Relaxed structures from a DFT study of Ge on Si's site at the threading edge (a-type) dislocation in SiC (P63mc)

They can include metastable forms and reference structures, such as a clean host or a free molecule. Learned potentials proposed many of the starting structures, and made any amorphous part.

The defect in the dipole's cell (C240GeSi239), relaxed in r2SCAN:
480
Lattice="13.9724 -16.1839 0.0157 16.7774 16.1839 -0.0009 0 0 10.0766" pbc="T T T"
Si 3.008 -3.27 0.006
Si 8.905 -3.332 0.009
Si 11.855 -3.2 0.008
Si 9.948 -0.525 0.007
Si 12.962 -0.446 0.006
Si 16.023 -0.384 0.009
Si 26.495 -0.405 0.013
Si 23.336 -0.293 0.021
Si 4.048 2.11 0.01
Si 7.647 2.098 0.023
Si 10.847 2.241 0.003
Si 9.008 4.912 0.002
Si 21.188 5.199 0.011
Si 16.809 13.046 0.001
Si 4.807 -0.773 0.076
Si 7.114 -0.803 0.112
Si 19.168 -0.258 0.08
C 5.959 -3.472 1.85
C 14.843 -13.965 1.9
C 10.427 -11.252 1.889
C 13.495 -11.275 1.898
C 16.628 -11.311 1.908
C 9 -8.594 1.883
C 12.039 -8.606 1.892
C 15.118 -8.589 1.9
C 18.235 -8.565 1.907
C 21.333 -8.543 1.91
C 7.486 -6.009 1.876
C 10.506 -5.964 1.887
C 13.533 -5.906 1.895
C 16.621 -5.845 1.899
C 22.9 -5.763 1.907
C 19.763 -5.728 1.912
C 8.91 -3.367 1.884
C 3.023 -3.264 1.888
C 11.855 -3.226 1.896
C 14.889 -3.167 1.898
C 18.024 -3.056 1.902
C 24.612 -3.08 1.908
C 21.385 -2.951 1.895
C 7.3 -0.762 1.936
C 4.678 -0.68 1.927
C 1.835 -0.493 1.876
C 10.034 -0.547 1.886
C 12.969 -0.457 1.891
C 15.978 -0.394 1.897
C 26.525 -0.414 1.902
C 29.588 -0.444 1.899
C 23.42 -0.312 1.904
C 18.962 -0.136 1.893
C 4.104 2.099 1.897
C 7.503 2.057 1.904
C 10.773 2.212 1.894
C 13.876 2.298 1.883
C 25.487 2.303 1.882
C 28.512 2.25 1.892
C 16.845 2.401 1.865
C 22.6 2.492 1.85
C 19.708 2.604 1.857
C 5.819 4.815 1.894
C 8.976 4.885 1.901
C 12.101 4.973 1.892
C 15.154 5.039 1.882
C 24.196 5.03 1.876
C 18.142 5.126 1.872
C 21.183 5.143 1.878
C 10.47 7.669 1.893
C 13.561 7.699 1.888
C 16.605 7.726 1.882
C 19.649 7.696 1.88
C 22.726 7.651 1.877
C 21.201 10.217 1.875
C 18.176 10.333 1.884
C 12.054 10.386 1.889
C 15.135 10.381 1.886
C 16.817 13.033 1.887
C 13.762 13.063 1.888
Si 13.208 -14.86 2.528
Si 11.919 -12.162 2.525
Si 15.017 -12.183 2.524
Si 10.5 -9.493 2.524
Si 13.566 -9.495 2.526
Si 16.672 -9.493 2.526
Si 19.789 -9.51 2.526
Si 9.002 -6.859 2.523
Si 5.949 -6.817 2.522
Si 12.032 -6.839 2.524
Si 15.097 -6.786 2.525
Si 18.217 -6.713 2.527
Si 21.327 -6.682 2.532
Si 7.456 -4.294 2.516
Si 4.45 -4.249 2.515
Si 10.424 -4.214 2.522
Si 13.414 -4.12 2.524
Si 16.513 -4.035 2.524
Si 26.137 -4.008 2.535
Si 22.97 -3.941 2.55
Si 19.725 -3.849 2.541
Si 5.979 -1.772 2.511
Si 8.73 -1.623 2.521
Si 3.191 -1.503 2.534
Si 11.571 -1.44 2.52
Si 14.559 -1.377 2.513
Si 17.676 -1.257 2.501
Si 24.902 -1.305 2.545
Si 27.998 -1.346 2.533
Si 5.708 0.979 2.472
Si 9.282 1.174 2.505
Si 2.368 1.256 2.506
Si 12.436 1.318 2.512
Si 15.468 1.389 2.508
Si 23.927 1.446 2.534
Si 26.922 1.357 2.528
Si 18.388 1.522 2.476
Si 4.208 3.915 2.501
Si 7.419 3.894 2.501
Si 10.591 4.017 2.511
Si 13.68 4.089 2.513
Si 25.648 4.071 2.522
Si 16.695 4.163 2.508
Si 22.66 4.233 2.528
Si 19.667 4.317 2.517
Si 8.929 6.721 2.517
Si 12.035 6.776 2.517
Si 15.098 6.813 2.517
Si 24.235 6.765 2.522
Si 18.121 6.855 2.521
Si 21.183 6.854 2.525
Si 19.665 9.419 2.522
Si 10.481 9.489 2.519
Si 13.586 9.485 2.518
Si 16.637 9.478 2.52
Si 18.268 12.082 2.522
Si 15.255 12.151 2.519
Si 17.061 14.806 2.517
Si 21.116 1.828 2.636
Si 21.883 -1.261 2.66
C 5.958 -1.86 4.328
C 13.26 -14.865 4.427
C 11.942 -12.17 4.421
C 15.036 -12.187 4.424
C 10.508 -9.502 4.415
C 13.574 -9.501 4.421
C 16.677 -9.495 4.428
C 19.792 -9.524 4.435
C 9.005 -6.87 4.406
C 12.03 -6.851 4.416
C 5.947 -6.824 4.402
C 15.092 -6.795 4.425
C 18.218 -6.719 4.434
C 21.328 -6.696 4.439
C 4.444 -4.276 4.388
C 7.457 -4.324 4.391
C 10.419 -4.24 4.405
C 13.392 -4.136 4.419
C 16.492 -4.05 4.43
C 26.163 -4.018 4.436
C 19.734 -3.838 4.444
C 8.755 -1.7 4.401
C 3.235 -1.524 4.408
C 11.527 -1.469 4.414
C 14.499 -1.406 4.411
C 28.061 -1.358 4.426
C 17.589 -1.326 4.396
C 21.974 -1.293 4.406
C 24.98 -1.308 4.429
C 5.654 1.058 4.416
C 9.256 1.174 4.423
C 2.408 1.26 4.417
C 12.378 1.306 4.418
C 26.979 1.346 4.42
C 15.396 1.378 4.413
C 23.99 1.421 4.411
C 18.267 1.526 4.378
C 21.178 1.643 4.363
C 4.212 3.923 4.412
C 7.41 3.866 4.415
C 10.577 4.005 4.415
C 13.659 4.074 4.414
C 25.665 4.061 4.416
C 16.676 4.157 4.408
C 22.674 4.221 4.405
C 19.654 4.348 4.382
C 8.923 6.705 4.42
C 12.032 6.762 4.417
C 15.094 6.804 4.412
C 24.24 6.763 4.406
C 18.113 6.855 4.404
C 21.183 6.853 4.401
C 19.663 9.409 4.4
C 10.49 9.469 4.423
C 13.595 9.476 4.415
C 16.643 9.473 4.407
C 15.282 12.141 4.411
C 18.286 12.072 4.401
C 17.116 14.791 4.412
C 22.985 -3.983 4.457
Si 14.875 -13.971 5.048
Si 10.441 -11.262 5.045
Si 13.51 -11.283 5.044
Si 16.634 -11.316 5.041
Si 9.003 -8.601 5.043
Si 12.042 -8.616 5.044
Si 15.118 -8.597 5.044
Si 18.236 -8.576 5.046
Si 21.332 -8.555 5.048
Si 7.482 -6.027 5.042
Si 10.5 -5.981 5.044
Si 13.521 -5.918 5.044
Si 16.611 -5.857 5.046
Si 19.765 -5.74 5.045
Si 5.955 -3.518 5.046
Si 8.899 -3.422 5.049
Si 3.048 -3.279 5.035
Si 11.824 -3.244 5.042
Si 14.855 -3.183 5.043
Si 18.003 -3.083 5.049
Si 4.791 -0.698 5.002
Si 12.894 -0.47 5.047
Si 15.861 -0.381 5.047
Si 26.598 -0.424 5.047
Si 23.489 -0.343 5.026
Si 7.492 2.014 5.039
Si 4.104 2.112 5.023
Si 10.744 2.207 5.038
Si 28.551 2.24 5.048
Si 13.828 2.287 5.042
Si 25.525 2.287 5.047
Si 16.784 2.405 5.05
Si 22.614 2.46 5.027
Si 5.818 4.803 5.031
Si 8.966 4.862 5.028
Si 12.089 4.961 5.034
Si 15.14 5.031 5.037
Si 24.204 5.026 5.043
Si 18.137 5.125 5.042
Si 21.185 5.131 5.032
Si 22.724 7.644 5.041
Si 10.472 7.653 5.035
Si 13.562 7.691 5.037
Si 16.606 7.723 5.039
Si 19.649 7.689 5.039
Si 21.199 10.204 5.04
Si 18.186 10.327 5.037
Si 12.068 10.377 5.038
Si 15.149 10.375 5.038
Si 16.85 13.024 5.037
Si 13.798 13.058 5.036
Si 22.915 -5.786 5.055
Si 24.643 -3.084 5.051
Si 21.442 -2.942 5.064
Si 7.27 -1.022 5.098
Si 9.96 -0.563 5.063
Si 1.913 -0.502 5.057
Si 29.655 -0.453 5.054
Si 18.649 -0.085 5.111
Ge 19.73 2.555 5.059
C 14.864 -13.967 6.942
C 13.503 -11.271 6.934
C 16.627 -11.308 6.936
C 10.439 -11.247 6.93
C 9.007 -8.577 6.923
C 12.041 -8.597 6.931
C 15.117 -8.587 6.937
C 18.235 -8.578 6.944
C 21.333 -8.552 6.948
C 7.487 -5.997 6.917
C 10.497 -5.946 6.925
C 13.524 -5.898 6.933
C 16.616 -5.85 6.942
C 19.755 -5.746 6.946
C 5.954 -3.497 6.907
C 3.041 -3.277 6.905
C 8.873 -3.35 6.914
C 11.818 -3.219 6.926
C 14.865 -3.165 6.933
C 18.008 -3.073 6.944
C 24.599 -3.067 6.949
C 5.133 -0.783 6.876
C 6.772 -0.807 6.889
C 2.035 -0.508 6.939
C 9.806 -0.549 6.94
C 12.869 -0.466 6.932
C 15.906 -0.407 6.926
C 26.599 -0.419 6.938
C 29.677 -0.45 6.942
C 18.941 -0.306 6.894
C 23.551 -0.337 6.913
C 4.106 2.114 6.927
C 7.582 2.089 6.937
C 10.792 2.228 6.934
C 28.541 2.247 6.937
C 13.87 2.296 6.932
C 25.518 2.301 6.933
C 16.86 2.374 6.93
C 22.627 2.549 6.894
C 5.829 4.795 6.932
C 8.993 4.898 6.924
C 12.107 4.984 6.927
C 15.16 5.038 6.924
C 18.154 5.124 6.919
C 24.208 5.058 6.921
C 21.18 5.175 6.903
C 10.47 7.678 6.931
C 13.565 7.706 6.927
C 16.61 7.732 6.921
C 19.646 7.714 6.914
C 22.725 7.674 6.916
C 21.197 10.226 6.913
C 18.181 10.341 6.916
C 12.054 10.396 6.932
C 15.144 10.388 6.925
C 16.846 13.035 6.92
C 13.778 13.067 6.925
C 22.883 -5.747 6.956
C 21.318 -2.886 6.965
C 19.735 2.58 6.984
Si 4.58 -2.491 7.546
Si 22.329 0.846 7.536
Si 16.519 -13.111 7.57
Si 13.354 -13.049 7.568
Si 11.989 -10.369 7.565
Si 15.081 -10.39 7.565
Si 18.227 -10.432 7.567
Si 8.965 -10.313 7.565
Si 7.491 -7.711 7.563
Si 10.523 -7.702 7.564
Si 13.568 -7.69 7.564
Si 16.663 -7.672 7.566
Si 19.777 -7.614 7.567
Si 5.958 -5.181 7.564
Si 8.965 -5.095 7.567
Si 11.97 -5.004 7.563
Si 15.027 -4.966 7.563
Si 18.138 -4.891 7.565
Si 24.488 -4.867 7.569
Si 21.316 -4.782 7.572
Si 7.343 -2.545 7.569
Si 10.248 -2.33 7.564
Si 13.259 -2.257 7.561
Si 16.335 -2.2 7.562
Si 26.252 -2.191 7.568
Si 19.524 -2.08 7.556
Si 23.075 -2.081 7.569
Si 3.755 0.341 7.567
Si 8.088 0.337 7.586
Si 0.558 0.446 7.56
Si 11.231 0.453 7.569
Si 14.286 0.518 7.569
Si 25.154 0.534 7.566
Si 28.206 0.479 7.571
Si 17.276 0.616 7.581
Si 20.116 0.891 7.574
Si 5.837 2.926 7.569
Si 9.122 3.091 7.558
Si 12.273 3.194 7.561
Si 27.071 3.172 7.567
Si 15.31 3.265 7.564
Si 24.128 3.325 7.557
Si 18.239 3.4 7.581
Si 21.203 3.486 7.568
Si 7.387 5.772 7.554
Si 10.519 5.86 7.555
Si 13.61 5.921 7.557
Si 16.637 5.982 7.559
Si 19.658 5.998 7.561
Si 22.716 5.96 7.56
Si 21.189 8.514 7.56
Si 8.905 8.591 7.558
Si 12.019 8.597 7.556
Si 15.094 8.618 7.558
Si 18.141 8.598 7.557
Si 19.728 11.162 7.557
Si 13.632 11.289 7.556
Si 16.702 11.267 7.556
Si 18.423 13.904 7.556
Si 15.378 13.962 7.554
C 8.954 -10.307 9.446
C 7.494 -7.695 9.443
C 5.963 -5.15 9.435
C 8.982 -5.077 9.449
C 4.523 -2.477 9.429
C 7.401 -2.504 9.435
C 3.566 0.369 9.435
C 8.287 0.376 9.442
C 17.443 0.615 9.445
C 22.04 0.859 9.433
C 15.356 3.279 9.444
C 24.097 3.329 9.429
C 18.285 3.401 9.441
C 21.202 3.533 9.43
C 16.649 5.987 9.442
C 19.661 6.016 9.439
C 22.72 5.978 9.437
C 21.194 8.526 9.441
C 15.092 8.625 9.45
C 18.137 8.605 9.445
C 19.714 11.168 9.446
C 16.685 11.276 9.45
C 18.373 13.915 9.447
C 15.331 13.969 9.45
C 14.433 -15.725 9.46
C 16.49 -13.101 9.473
C 13.317 -13.038 9.463
C 11.976 -10.36 9.457
C 15.071 -10.382 9.466
C 18.227 -10.432 9.474
C 10.525 -7.693 9.452
C 13.57 -7.679 9.461
C 16.667 -7.664 9.467
C 19.776 -7.603 9.474
C 22.877 -7.588 9.476
C 11.987 -4.987 9.457
C 15.044 -4.95 9.462
C 18.151 -4.875 9.468
C 24.474 -4.859 9.471
C 21.315 -4.781 9.477
C 10.3 -2.305 9.453
C 13.312 -2.238 9.458
C 16.388 -2.181 9.463
C 26.205 -2.186 9.469
C 19.579 -2.058 9.48
C 23.022 -2.086 9.475
C 11.344 0.475 9.45
C 14.389 0.533 9.456
C 25.026 0.549 9.464
C 28.122 0.489 9.463
C 20.409 0.89 9.45
C 5.841 2.885 9.467
C 9.156 3.108 9.465
C 12.316 3.21 9.456
C 27.034 3.185 9.453
C 7.388 5.774 9.461
C 10.53 5.871 9.459
C 13.624 5.931 9.451
C 12.017 8.606 9.455
C 13.613 11.296 9.452
Si 14.813 -13.962 10.087
Si 13.482 -11.265 10.085
Si 16.61 -11.303 10.087
Si 10.418 -11.238 10.082
Si 8.999 -8.571 10.081
Si 12.036 -8.59 10.082
Si 15.113 -8.58 10.083
Si 18.234 -8.572 10.085
Si 21.333 -8.544 10.088
Si 7.486 -5.975 10.081
Si 10.506 -5.939 10.082
Si 13.535 -5.886 10.081
Si 16.627 -5.837 10.081
Si 19.756 -5.744 10.088
Si 22.884 -5.741 10.085
Si 5.955 -3.434 10.065
Si 14.901 -3.146 10.081
Si 24.572 -3.053 10.087
Si 18.044 -3.05 10.081
Si 21.322 -2.914 10.073
Si 1.903 -0.496 10.069
Si 29.592 -0.44 10.089
Si 13.93 2.311 10.075
Si 25.461 2.314 10.079
Si 28.488 2.255 10.084
Si 16.922 2.385 10.07
Si 22.57 2.535 10.064
Si 19.812 2.574 10.069
Si 5.829 4.795 10.071
Si 12.127 4.997 10.076
Si 15.181 5.05 10.074
Si 18.177 5.131 10.077
Si 24.188 5.055 10.076
Si 10.475 7.687 10.074
Si 13.568 7.716 10.075
Si 16.615 7.736 10.076
Si 19.651 7.727 10.08
Si 22.729 7.684 10.079
Si 21.202 10.246 10.079
Si 18.171 10.346 10.078
Si 12.044 10.406 10.073
Si 15.132 10.396 10.075
Si 13.743 13.079 10.075

The defect in the dipole's cell (C240GeSi239), relaxed in r2SCAN:
480
Lattice="13.9724 -16.1839 0.0157 16.7774 16.1839 -0.0009 0 0 10.0766" pbc="T T T"
Si 3.01 -3.269 0.006
Si 8.906 -3.334 0.008
Si 11.855 -3.201 0.007
Si 9.948 -0.527 0.007
Si 16.023 -0.385 0.008
Si 26.494 -0.404 0.013
Si 23.333 -0.293 0.019
Si 4.047 2.111 0.009
Si 7.646 2.096 0.022
Si 9.007 4.911 0.001
Si 21.185 5.193 0.007
Si 13.562 7.711 0.014
Si 16.623 7.73 0.015
Si 15.133 10.403 0.015
Si 16.812 13.048 0
Si 4.809 -0.772 0.076
Si 7.115 -0.805 0.112
Si 19.166 -0.25 0.071
C 5.96 -3.472 1.85
C 19.711 2.603 1.842
C 14.841 -13.964 1.899
C 10.425 -11.253 1.889
C 13.494 -11.274 1.897
C 16.627 -11.31 1.907
C 8.999 -8.595 1.883
C 12.038 -8.607 1.892
C 15.117 -8.587 1.9
C 18.234 -8.563 1.906
C 21.331 -8.542 1.909
C 7.485 -6.011 1.876
C 10.506 -5.966 1.886
C 13.533 -5.905 1.895
C 16.621 -5.842 1.899
C 22.9 -5.762 1.906
C 19.763 -5.726 1.912
C 8.911 -3.37 1.884
C 3.025 -3.263 1.888
C 11.855 -3.227 1.895
C 14.89 -3.166 1.897
C 18.026 -3.051 1.902
C 24.613 -3.08 1.908
C 21.386 -2.947 1.894
C 7.304 -0.765 1.935
C 4.68 -0.679 1.927
C 1.837 -0.491 1.875
C 10.036 -0.549 1.886
C 12.971 -0.458 1.89
C 15.981 -0.392 1.895
C 26.525 -0.412 1.901
C 29.588 -0.442 1.898
C 23.422 -0.313 1.903
C 18.965 -0.125 1.89
C 4.102 2.101 1.896
C 7.5 2.055 1.903
C 10.772 2.209 1.893
C 13.878 2.297 1.883
C 25.482 2.303 1.883
C 28.509 2.251 1.892
C 16.849 2.403 1.864
C 22.588 2.486 1.855
C 5.817 4.816 1.893
C 8.974 4.883 1.901
C 12.099 4.969 1.89
C 15.154 5.039 1.882
C 24.194 5.027 1.876
C 18.147 5.119 1.871
C 21.18 5.136 1.88
C 22.725 7.648 1.877
C 10.467 7.668 1.892
C 13.556 7.695 1.899
C 16.612 7.721 1.893
C 19.652 7.694 1.878
C 21.201 10.216 1.875
C 18.177 10.333 1.884
C 12.055 10.386 1.89
C 15.137 10.386 1.897
C 16.819 13.035 1.886
C 13.762 13.066 1.887
Si 13.206 -14.858 2.527
Si 11.918 -12.161 2.525
Si 15.016 -12.182 2.523
Si 10.499 -9.493 2.524
Si 13.566 -9.494 2.526
Si 16.67 -9.491 2.526
Si 19.788 -9.509 2.526
Si 9.002 -6.861 2.523
Si 5.948 -6.82 2.522
Si 12.032 -6.839 2.524
Si 15.097 -6.784 2.525
Si 18.216 -6.71 2.527
Si 21.327 -6.681 2.532
Si 7.456 -4.296 2.515
Si 4.451 -4.249 2.515
Si 10.425 -4.216 2.521
Si 13.415 -4.12 2.523
Si 16.515 -4.031 2.524
Si 26.139 -4.007 2.535
Si 22.97 -3.94 2.549
Si 19.726 -3.846 2.54
Si 5.981 -1.771 2.511
Si 8.732 -1.627 2.52
Si 3.193 -1.501 2.534
Si 11.573 -1.442 2.519
Si 14.562 -1.376 2.513
Si 24.903 -1.304 2.544
Si 27.999 -1.343 2.532
Si 17.68 -1.25 2.5
Si 5.703 0.982 2.472
Si 9.28 1.169 2.505
Si 2.367 1.258 2.505
Si 12.437 1.317 2.512
Si 15.473 1.389 2.507
Si 23.921 1.445 2.534
Si 26.918 1.358 2.528
Si 18.394 1.535 2.481
Si 4.207 3.917 2.501
Si 7.417 3.894 2.5
Si 10.589 4.014 2.51
Si 13.68 4.088 2.513
Si 25.646 4.07 2.523
Si 16.695 4.164 2.509
Si 22.658 4.229 2.529
Si 19.668 4.304 2.524
Si 8.926 6.72 2.516
Si 12.028 6.771 2.518
Si 15.099 6.811 2.521
Si 18.13 6.847 2.521
Si 21.183 6.849 2.523
Si 24.234 6.763 2.522
Si 19.666 9.417 2.521
Si 10.481 9.489 2.519
Si 13.585 9.485 2.522
Si 16.64 9.477 2.524
Si 18.269 12.082 2.522
Si 15.257 12.158 2.52
Si 17.063 14.809 2.516
Si 21.102 1.823 2.647
Si 21.885 -1.258 2.659
C 5.96 -1.861 4.327
C 13.257 -14.863 4.426
C 11.941 -12.169 4.42
C 15.035 -12.185 4.424
C 10.508 -9.502 4.415
C 13.574 -9.5 4.421
C 16.676 -9.494 4.428
C 19.789 -9.523 4.435
C 9.005 -6.872 4.406
C 12.031 -6.851 4.415
C 5.945 -6.83 4.402
C 15.093 -6.791 4.425
C 18.218 -6.716 4.434
C 21.328 -6.694 4.439
C 4.445 -4.277 4.388
C 7.457 -4.327 4.391
C 10.421 -4.242 4.405
C 13.394 -4.135 4.418
C 16.496 -4.041 4.429
C 26.164 -4.017 4.436
C 19.735 -3.834 4.444
C 8.758 -1.704 4.4
C 3.236 -1.523 4.408
C 11.529 -1.469 4.414
C 14.505 -1.404 4.41
C 28.06 -1.354 4.425
C 17.603 -1.303 4.396
C 21.972 -1.286 4.405
C 24.98 -1.307 4.428
C 5.651 1.06 4.416
C 9.255 1.17 4.422
C 2.406 1.262 4.416
C 12.383 1.305 4.418
C 26.972 1.349 4.42
C 15.41 1.379 4.412
C 23.974 1.421 4.412
C 18.312 1.574 4.393
C 21.126 1.68 4.385
C 4.21 3.925 4.411
C 7.407 3.865 4.415
C 10.574 4.001 4.414
C 13.659 4.073 4.414
C 25.663 4.06 4.416
C 16.674 4.16 4.407
C 22.675 4.219 4.404
C 19.655 4.284 4.401
C 8.919 6.704 4.419
C 12.023 6.755 4.413
C 15.094 6.803 4.415
C 18.127 6.839 4.399
C 21.18 6.839 4.399
C 24.24 6.761 4.406
C 19.664 9.406 4.4
C 10.49 9.469 4.423
C 13.596 9.475 4.419
C 16.646 9.47 4.41
C 18.287 12.072 4.402
C 15.284 12.151 4.407
C 17.118 14.795 4.411
C 22.985 -3.98 4.457
Si 14.873 -13.97 5.047
Si 10.44 -11.263 5.045
Si 13.509 -11.282 5.044
Si 16.633 -11.314 5.04
Si 9.002 -8.603 5.043
Si 12.041 -8.616 5.044
Si 15.118 -8.594 5.043
Si 18.235 -8.574 5.045
Si 21.329 -8.555 5.048
Si 7.481 -6.031 5.042
Si 10.5 -5.982 5.043
Si 13.522 -5.917 5.043
Si 16.613 -5.851 5.045
Si 19.765 -5.737 5.045
Si 5.955 -3.52 5.046
Si 8.899 -3.426 5.048
Si 3.049 -3.278 5.035
Si 11.825 -3.244 5.042
Si 14.856 -3.18 5.042
Si 18.008 -3.07 5.048
Si 4.794 -0.697 5.002
Si 12.898 -0.471 5.046
Si 15.87 -0.379 5.046
Si 26.597 -0.421 5.047
Si 23.49 -0.344 5.027
Si 7.49 2.013 5.039
Si 4.103 2.114 5.022
Si 10.744 2.203 5.038
Si 28.547 2.241 5.047
Si 13.834 2.285 5.041
Si 25.516 2.288 5.048
Si 16.795 2.411 5.049
Si 22.597 2.462 5.031
Si 19.731 2.55 5.037
Si 5.816 4.803 5.03
Si 8.964 4.86 5.027
Si 12.086 4.956 5.034
Si 15.14 5.031 5.039
Si 24.203 5.024 5.043
Si 18.146 5.108 5.041
Si 21.179 5.115 5.032
Si 22.722 7.636 5.04
Si 10.467 7.651 5.034
Si 13.552 7.684 5.027
Si 16.619 7.712 5.029
Si 19.654 7.684 5.038
Si 21.199 10.202 5.04
Si 18.188 10.326 5.038
Si 12.069 10.377 5.039
Si 15.152 10.385 5.028
Si 16.853 13.029 5.036
Si 13.799 13.062 5.035
Si 22.914 -5.784 5.055
Si 24.644 -3.083 5.051
Si 21.442 -2.938 5.064
Si 7.274 -1.027 5.099
Si 9.962 -0.566 5.063
Si 1.915 -0.5 5.057
Si 29.655 -0.45 5.053
Si 18.675 -0.058 5.105
C 14.863 -13.965 6.941
C 13.502 -11.27 6.934
C 16.625 -11.307 6.936
C 10.438 -11.247 6.931
C 9.008 -8.578 6.923
C 12.041 -8.597 6.93
C 15.116 -8.586 6.937
C 18.233 -8.576 6.944
C 21.328 -8.552 6.947
C 7.487 -5.998 6.916
C 10.497 -5.947 6.925
C 13.524 -5.898 6.933
C 16.616 -5.847 6.942
C 19.754 -5.743 6.946
C 5.955 -3.498 6.907
C 8.873 -3.353 6.914
C 3.042 -3.276 6.905
C 11.818 -3.22 6.926
C 14.865 -3.164 6.933
C 18.009 -3.069 6.943
C 24.599 -3.066 6.949
C 5.134 -0.783 6.875
C 6.774 -0.809 6.888
C 9.806 -0.553 6.94
C 2.038 -0.504 6.939
C 12.87 -0.467 6.931
C 15.908 -0.408 6.925
C 26.598 -0.414 6.938
C 29.678 -0.446 6.941
C 18.944 -0.305 6.89
C 23.553 -0.338 6.913
C 4.105 2.116 6.926
C 7.581 2.087 6.936
C 10.79 2.222 6.934
C 28.539 2.249 6.936
C 13.872 2.293 6.931
C 25.515 2.303 6.933
C 16.86 2.372 6.929
C 22.629 2.547 6.895
C 19.739 2.582 6.899
C 5.827 4.796 6.932
C 8.989 4.896 6.923
C 12.1 4.972 6.926
C 15.16 5.036 6.926
C 18.162 5.115 6.917
C 24.208 5.057 6.921
C 21.183 5.174 6.9
C 10.456 7.676 6.931
C 13.507 7.671 6.906
C 16.665 7.7 6.899
C 19.659 7.711 6.913
C 22.729 7.671 6.915
C 21.199 10.225 6.913
C 18.182 10.341 6.918
C 12.055 10.395 6.933
C 15.147 10.454 6.903
C 16.853 13.047 6.92
C 13.774 13.08 6.924
C 22.882 -5.746 6.956
C 21.318 -2.883 6.965
Si 4.582 -2.491 7.546
Si 22.331 0.845 7.535
Si 20.119 0.902 7.545
Si 21.195 3.48 7.548
Si 16.518 -13.109 7.569
Si 13.353 -13.048 7.567
Si 11.988 -10.369 7.565
Si 15.08 -10.389 7.565
Si 18.226 -10.431 7.566
Si 8.964 -10.313 7.565
Si 7.492 -7.713 7.563
Si 10.523 -7.703 7.564
Si 13.567 -7.69 7.564
Si 16.661 -7.67 7.565
Si 19.774 -7.612 7.567
Si 22.87 -7.593 7.573
Si 5.959 -5.181 7.563
Si 8.965 -5.097 7.567
Si 11.97 -5.005 7.562
Si 15.026 -4.965 7.563
Si 18.138 -4.887 7.564
Si 24.488 -4.866 7.569
Si 21.315 -4.779 7.571
Si 7.345 -2.547 7.569
Si 10.248 -2.333 7.564
Si 13.259 -2.257 7.561
Si 16.335 -2.199 7.561
Si 26.25 -2.184 7.567
Si 19.524 -2.075 7.555
Si 23.075 -2.081 7.569
Si 3.757 0.343 7.566
Si 8.089 0.336 7.586
Si 0.559 0.449 7.56
Si 11.23 0.449 7.569
Si 14.288 0.516 7.568
Si 25.153 0.537 7.566
Si 28.205 0.482 7.57
Si 17.279 0.614 7.577
Si 5.835 2.926 7.569
Si 9.12 3.089 7.558
Si 12.271 3.187 7.56
Si 27.069 3.173 7.567
Si 15.312 3.263 7.565
Si 24.126 3.325 7.559
Si 18.253 3.39 7.56
Si 7.384 5.772 7.553
Si 10.514 5.856 7.555
Si 13.599 5.907 7.556
Si 16.648 5.968 7.559
Si 19.662 5.996 7.558
Si 22.716 5.958 7.561
Si 21.196 8.513 7.559
Si 12.002 8.593 7.555
Ge 15.091 8.619 7.56
Si 18.157 8.594 7.556
Si 19.73 11.163 7.557
Si 13.628 11.305 7.554
Si 16.71 11.282 7.555
Si 18.427 13.909 7.555
Si 15.38 13.967 7.554
C 8.952 -10.308 9.447
C 7.493 -7.696 9.442
C 5.963 -5.15 9.435
C 8.982 -5.079 9.449
C 4.524 -2.476 9.429
C 7.403 -2.505 9.434
C 3.568 0.37 9.435
C 8.288 0.375 9.442
C 11.344 0.473 9.449
C 17.443 0.614 9.443
C 20.405 0.896 9.429
C 22.036 0.857 9.428
C 15.358 3.278 9.445
C 24.093 3.327 9.433
C 18.29 3.395 9.424
C 21.198 3.531 9.415
C 16.651 5.985 9.443
C 19.662 6.015 9.437
C 22.719 5.976 9.438
C 21.196 8.526 9.441
C 18.138 8.604 9.445
C 19.715 11.169 9.446
C 18.375 13.917 9.446
C 15.332 13.971 9.449
C 14.433 -15.724 9.46
C 16.489 -13.1 9.472
C 13.316 -13.038 9.462
C 11.975 -10.36 9.457
C 15.07 -10.381 9.466
C 18.226 -10.431 9.473
C 10.524 -7.695 9.452
C 13.569 -7.679 9.46
C 16.666 -7.662 9.467
C 19.775 -7.601 9.474
C 22.875 -7.587 9.476
C 11.986 -4.988 9.457
C 15.044 -4.95 9.461
C 18.151 -4.872 9.468
C 24.474 -4.859 9.471
C 21.314 -4.779 9.477
C 10.3 -2.307 9.453
C 13.312 -2.239 9.458
C 16.387 -2.18 9.462
C 26.205 -2.184 9.468
C 19.579 -2.054 9.48
C 23.023 -2.086 9.475
C 14.389 0.532 9.455
C 25.024 0.55 9.464
C 28.122 0.49 9.463
C 5.84 2.886 9.466
C 9.155 3.107 9.465
C 12.316 3.207 9.456
C 27.031 3.185 9.453
C 7.387 5.775 9.461
C 10.528 5.87 9.458
C 13.623 5.931 9.451
C 12.016 8.604 9.455
C 15.092 8.624 9.52
C 13.615 11.297 9.452
C 16.686 11.277 9.45
Si 14.812 -13.96 10.086
Si 13.481 -11.264 10.084
Si 16.609 -11.302 10.087
Si 10.416 -11.239 10.082
Si 8.998 -8.572 10.081
Si 12.035 -8.59 10.082
Si 15.112 -8.578 10.083
Si 18.233 -8.571 10.084
Si 21.331 -8.543 10.088
Si 7.486 -5.977 10.081
Si 10.505 -5.94 10.082
Si 13.534 -5.886 10.081
Si 16.626 -5.835 10.081
Si 19.755 -5.741 10.087
Si 22.883 -5.74 10.085
Si 5.956 -3.434 10.065
Si 14.901 -3.146 10.081
Si 24.572 -3.052 10.087
Si 18.044 -3.046 10.08
Si 21.321 -2.912 10.073
Si 1.905 -0.495 10.069
Si 12.962 -0.448 10.082
Si 29.592 -0.439 10.088
Si 10.847 2.239 10.079
Si 13.931 2.309 10.075
Si 25.458 2.314 10.08
Si 28.486 2.256 10.084
Si 16.927 2.384 10.066
Si 22.563 2.533 10.063
Si 19.812 2.573 10.059
Si 5.827 4.795 10.07
Si 12.126 4.994 10.075
Si 15.182 5.049 10.074
Si 18.181 5.124 10.073
Si 24.186 5.053 10.076
Si 10.473 7.687 10.073
Si 19.653 7.726 10.079
Si 22.729 7.682 10.079
Si 21.202 10.245 10.079
Si 18.172 10.345 10.078
Si 12.045 10.406 10.073
Si 13.744 13.082 10.074
